We ran r2SCAN+rVV10 on Cu(111) with 25% of its top-layer atoms replaced by Au (remark: the added element's arrangement is assumed) and found that its Au d-band center relative to E$_F$, topmost layer is -4.49 eV and its Cu d-band center relative to E$_F$, topmost layer is -2.69 eV.
We ran r2SCAN+rVV10 on Au(111) under 3% of biaxial compression and found that its Au d-band center relative to E$_F$, topmost layer is -3.70 eV.